Task: estimate the r2SCAN result for Cu$_2$BaSi in Pmmn.
Answer: interband ε2 (0.5 eV) 24, interband ε2 (0.75 eV) 27, interband ε2 (1 eV) 27, interband ε2 (1.25 eV) 19, interband ε2 (1.5 eV) 19 and interband ε2 (2 eV) 14

Task: estimate the r2SCAN result for GaCa$_2$Si in P2$_1$/m.
Answer: interband ε2 (3 eV) 13 and interband ε2 (5 eV) 6.6

Q: What does r2SCAN give for Nd3Ni13B2 in P6/mmm?
A: The interband ε2 (0.5 eV) is 95, the interband ε2 (0.75 eV) is 68, the interband ε2 (1 eV) is 51, the interband ε2 (1.25 eV) is 36, the interband ε2 (1.5 eV) is 31 and the interband ε2 (2 eV) is 25.

Q: What does r²SCAN+rVV10 give for Ag$_2$Cs$_3$I$_7$ in I4/mmm?
A: The interband ε2 (0.5 eV) is 4.6, the interband ε2 (0.75 eV) is 5.6, the interband ε2 (1 eV) is 9.1, the interband ε2 (1.25 eV) is 4.6, the interband ε2 (1.5 eV) is 3.0 and the interband ε2 (2 eV) is 1.3.

Task: estimate the r2SCAN result for PbPt$_5$Si in P4/mmm.
Answer: interband ε2 (0.5 eV) 14, interband ε2 (0.75 eV) 18, interband ε2 (1 eV) 23, interband ε2 (1.25 eV) 61, interband ε2 (1.5 eV) 42 and interband ε2 (2 eV) 36

Q: What does r2SCAN give for Ir2SnGe in Pmmn?
A: The interband ε2 (0.5 eV) is 19, the interband ε2 (0.75 eV) is 9.6, the interband ε2 (1 eV) is 18, the interband ε2 (1.25 eV) is 26, the interband ε2 (1.5 eV) is 25 and the interband ε2 (2 eV) is 17.

Task: estimate the r2SCAN result for Sr3Ca4Sn3N2 in Cmmm.
Answer: interband ε2 (0.5 eV) 12, interband ε2 (0.75 eV) 4.5, interband ε2 (1 eV) 5.1, interband ε2 (1.25 eV) 9.1, interband ε2 (1.5 eV) 13 and interband ε2 (2 eV) 10

Q: What does r2SCAN give for Hf$_4$ScSe$_8$ in R-3m?
A: The interband ε2 (3 eV) is 4.9 and the interband ε2 (5 eV) is 6.6.

Task: estimate the r2SCAN result for Al$_2$Pd$_3$Li$_3$ in R3m.
Answer: interband ε2 (0.5 eV) 80, interband ε2 (0.75 eV) 54, interband ε2 (1 eV) 39, interband ε2 (1.25 eV) 23, interband ε2 (1.5 eV) 14 and interband ε2 (2 eV) 6.2

Task: estimate the r2SCAN result for ZnCuSe$_2$ in Cm.
Answer: interband ε2 (3 eV) 0.81 and interband ε2 (5 eV) 4.6

Q: What does r2SCAN give for Y6Ir5Zn in Immm?
A: The interband ε2 (0.5 eV) is 115, the interband ε2 (0.75 eV) is 74, the interband ε2 (1 eV) is 43, the interband ε2 (1.25 eV) is 26, the interband ε2 (1.5 eV) is 16 and the interband ε2 (2 eV) is 9.0.

Q: What does r2SCAN give for Zr4BiAs2P in P-6m2?
A: The interband ε2 (0.5 eV) is 56, the interband ε2 (0.75 eV) is 46, the interband ε2 (1 eV) is 38, the interband ε2 (1.25 eV) is 31, the interband ε2 (1.5 eV) is 26 and the interband ε2 (2 eV) is 18.

Q: What does r2SCAN give for HfCu2 in I4/mmm?
A: The interband ε2 (0.5 eV) is 27, the interband ε2 (0.75 eV) is 34, the interband ε2 (1 eV) is 35, the interband ε2 (1.25 eV) is 27, the interband ε2 (1.5 eV) is 23 and the interband ε2 (2 eV) is 24.

Q: What does r2SCAN give for SnAu$_4$Cu in Pmmm?
A: The interband ε2 (3 eV) is 8.0 and the interband ε2 (5 eV) is 5.3.

Task: estimate the r2SCAN result for AlPt$_4$Mg$_2$Y in R-3m.
Answer: interband ε2 (3 eV) 7.1 and interband ε2 (5 eV) 6.0

Q: What does r2SCAN give for Ga$_5$Pd$_4$Ca$_2$ in Fmmm?
A: The interband ε2 (0.5 eV) is 83, the interband ε2 (0.75 eV) is 51, the interband ε2 (1 eV) is 28, the interband ε2 (1.25 eV) is 19, the interband ε2 (1.5 eV) is 14 and the interband ε2 (2 eV) is 12.